- Ru5V4Zr [P4/mmm], (110) slab, slab thickness = 4.2 Å: DFT-PBEsol specific surface energy 2.5 J/m2
- PbSrSe2 [P4/mmm], (110) slab, slab thickness = 15.4 Å: DFT-r2SCAN (remark: doubtful) specific surface energy 0.2 J/m2
- Ti2Al2BaO8 [P-3], (10-11) slab, slab thickness = 8.2 Å: HSEsol+SOC computed Eg 5.7 eV
- KAu3Sn3 [Pmmn], (100) surface, 9.3 Å film: DFT-PBEsol (remark: doubtful: the k-mesh, or the interpolation on it, may be too coarse) DOS near EF (about ±0.2 eV) 0.299 states/eV per atom
- Ge3C2 [Imm2], neutral H interstitial, 30-atom cell, Ge-rich: DFT-PBEsol (remark: doubtful: it relaxed to a cell whose proportions differ from the given one's by over 8%) formation enthalpy 0.7 eV
- Ru3CoNiAl5 [P4mm], neutral N interstitial, 40-atom cell: r2SCAN-L DOS near EF (about ±0.4 eV) 0.466 states/eV per atom
- CdCs2S2 [Ibam], Cl(S), 1-in-12 replacement: DFT-r2SCAN net spin magnetization integrated over the cell 1 μB, largest on-site spin moment 0.185 μB
- IrSrBN [P4/nmm], (100) slab, slab thickness = 13.1 Å: DFT-HSE06 (remark: doubtful: it includes the strain energy of another functional's geometry) specific surface energy 1.5 J/m2
- AuNbS3 [P21/m], Ru substituting for Nb, 1 in 6: r2SCAN+D3(BJ) unit-cell parameter a 7.431 Å, cell length b 3.211 Å, c lattice constant 9.081 Å, average bond length at the dopant site (7 nearest neighbors) 2.436 Å, lattice volume change on a per-atom basis -1.846 %
- Al10Cu2Pt3 [I4/mmm]: r2SCAN+SOC DOS near EF (about ±0.4 eV) 0.344 states/eV per atom
- Pd8AuSn6 [R-3], (10-11) surface, 12.4 Å film: HSE12s computed Eg 0.0 eV
- AlAuCaSr [Amm2]: DFT-r2SCAN unit-cell parameter a 4.537 Å, cell length b 4.445 Å, c lattice constant 11.62 Å, theoretical density 4.985 g/cm^3, average nearest-neighbor distance 2.903 Å, separation of the closest pair of atoms 2.598 Å
- Al3Au2Y3 [P31m], Pd(Au), 1-in-6 replacement: DFT-PBEsol DOS near EF (about ±0.4 eV) 0.625 states/eV per atom
- Fe3MnB4 [Pmm2]: DFT-HSE06 DOS near EF (about ±0.4 eV) 0.229 states/eV per atom, near-EF spin polarization -36.22 %, largest on-site spin moment 2.833 μB
- GaMg2 [P63/mmc], (10-10) slab, slab thickness = 10.8 Å: DFT-PBEsol (remark: doubtful) DOS near EF (about ±0.2 eV) 0.356 states/eV per atom
- Au5Ag4Zn4 [I4/m], (110) surface, 14.2 Å film: DFT-r2SCAN average nearest-neighbor distance 2.661 Å, separation of the film's two opposite outermost atomic planes 13.62 Å, separation of the closest pair of atoms 2.606 Å
- VS2N3Cl2 [P-1], v(N)^{×} (next to 2 S), supercell of 32 atoms: DFT-r2SCAN net spin magnetization integrated over the cell 1 μB, largest on-site spin moment 0.731 μB
- Sc3S4 [Cmmm]: DFT-r2SCAN unit-cell parameter a 7.407 Å, cell length b 10.26 Å, c lattice constant 3.686 Å
- C15 TiCo2 [Fd-3m], Hf substituting for Ti, 1 in 8: DFT-r2SCAN DOS near EF (about ±0.4 eV) 1.310 states/eV per atom
- Al3InZn4Sr2 [C222], Li(Zn) (site 2 of 3), 1-in-12 replacement: vdW-DF-cx (remark: doubtful: it includes the strain energy of another functional's geometry) energy of substitution 0.5 eV
- Al4PtCo3 [R3]: DFT-r2SCAN theoretical density 7.835 g/cm^3, average nearest-neighbor distance 2.402 Å, unit-cell parameter a 6.603 Å, c lattice constant 8.079 Å, average distance between Pt and its 7 nearest neighbours 2.538 Å, average distance between Co and its 7 nearest neighbours 2.491 Å
- CaO2 [Pna21], (010) surface, 7.2 Å film: DFT-r2SCAN specific surface energy 1.3 J/m2
- SnKH [Ama2]: PET-OMat-S+D3(BJ) (machine-learned potential) average volume per atom 27 Å3/atom
- YLa2Mg [I-4m2], (100) slab, slab thickness = 9.9 Å: HISS (remark: doubtful: it includes the strain energy of another functional's geometry) specific surface energy 0.8 J/m2
- Ba2IrCuS5O [Cm]: PBEsol+DMFT largest paramagnetic-state d-shell local moment at long times 0.002 μB, largest unscreened (instantaneous) d-shell local moment 0.292 μB, QP mass enhancement 1.000
- Hf5GaSb3 [P63/mcm]: DFT-PBEsol DOS near EF (about ±0.4 eV) 0.411 states/eV per atom
- sodium scandium diphosphate [C2]: MACE-MPA-0 (machine-learned potential) formation energy from the elements -2.8 eV atom⁻¹
- VMo2NbS8 [Cm]: rVV10 unit-cell parameter a 25.01 Å, cell length b 3.259 Å, c lattice constant 5.657 Å
- Ga4In2PAs5 [Cm], Al(In) (next to 2 As and 2 P), 1-in-6 replacement: DFT-HSE06 (remark: doubtful: it includes the strain energy of another functional's geometry) energy of substitution -0.6 eV
- CaMoO4 [P4/nbm]: rSCAN (remark: doubtful) hole effective mass (harmonic mean over directions) 1.947 m₀
- Zn3Mg2S4Se [Cm], V(S)^{×} (site 4 of 4), 30-atom simulation cell, with respect to the elemental phases: r2SCAN+rVV10 formation enthalpy 4.4 eV
- Pt3CaP [I4mm], V(P)^{×}, supercell of 25 atoms: DFT-r2SCAN mean radial displacement of the defect's first coordination shell (positive outward) -0.078 Å, maximum host-atom displacement 0.085 Å